Computed values

According to HSE06, an extra hydrogen atom in an interstitial position near the SiO₂/SiC(11̄00) boundary (4H polytype) (site in a-SiO₂ at 1.8 Å from interface no. 1, coordinated by 1 O in the +1 state and by 1 O in the -1 state) (remark: one site in one model; the H stays a proton, with its electrons on the stack's own atoms) has a total spin magnetic moment (q = -1) of 0.00 μB, a shortest bond length of the H atom, to O, charge state -1 of 1 Å and an IAO-based partial atomic charge on H at total charge -1 of 0.36 e. According to HSE06, vacant O site near the boundary between non-crystalline SiO₂ and non-crystalline InGaZnO₄ (model 2) (site in the amorphous InGaZnO₄ film, 5.2 Å off interface 1, bonds to 1 gallium, 1 indium and 2 zinc) (remark: one site in one model) has a total spin magnetic moment (q = 0) of 0.00 μB and a d_min(Ga-Zn) across the vacancy, q = 0 of 2.42 Å. At the HSE06 level, Zn substituting for Al near the a-Al₂O₃/a-InGaZnO₄ interface (z = 1.6 Å into a-Al₂O₃ (z = 0 at interface 1), bonding neighbors: 4 O) (remark: one site in one model) shows a total spin magnetic moment (q = -1) of 0.00 μB, a shortest bond length of the Zn atom, to O, charge state -1 of 1.871 Å and an IAO-based partial atomic charge on Zn at total charge -1 of 1.56 e. At the HSE06 level, a regular Si-Si bond near the interface of SiO2 on Si(001) under 1.5% biaxial tension (1.5 Å into the Si from interface 1, at a site bonded to 1 O + 3 Si) (remark: one site in one model) shows a total spin magnetic moment (q = +2) of 0.00 μB and a nearest Si–Si spacing across the vacancy for q = +2 of 3.70 Å.